compound & system & theory & shortest interfacial C–Rh bond, adsorbate C to surface Rh [angstrom] & shortest interfacial O–Rh bond, adsorbate O to surface Rh [angstrom] & longest C–C bond in the adsorbed species [angstrom] & maximum Rh-O bond length within the adsorbate [angstrom] & maximum C-O bond length within the adsorbate [angstrom] \\
\hline
rhodium acetylacetonate complex Rh(acac)3 adsorbed on Rh(100) & acac: acetylacetonate & rev-vdW-DF2 & 2.08 & 2.12 & 1.52 & 2.03 & 1.39 \\